Calculated properties

formula, symmetry, system, theory, ionization potential (IP) [eV]
BaSbBr, Fdd2, "(010) surface, 7.7 Å film", PW91, 3.07
TiHfO4, "C2/m, monoclinic", "(100) facet, 5.0 Å slab", GGA-PBEsol, 5.99
antifluorite SnMg2, "Fm-3m, cubic", "(111) facet, 3.9 Å slab", r²SCAN, 3.79
B2O3, "R-3c, rhombohedral", "free-standing 2D crystal, 4-layer-thick film", SCAN, 7.54